* cubic Cs3Sb: HSE06+D3(BJ) calculated band gap 1.17 eV [measured: band gap = 1.6 eV (DO3)]